| formula | symmetry | method | result |
|---|---|---|---|
| Fr2LiCeCl6 | Fm-3m, no. 225 | r2SCAN+U | avg. Bader charge (Fr) 0.89 e; avg. Bader charge (Li) 0.92 e; avg. Bader charge (Ce) 2.07 e; avg. Bader charge (Cl) -0.80 e |
| CsBa2(N3)5 | Pnma, no. 62 | r2SCAN meta-GGA | avg. Bader charge (Cs) 0.90 e; avg. Bader charge (Ba) 1.66 e; avg. Bader charge (N) -0.28 e |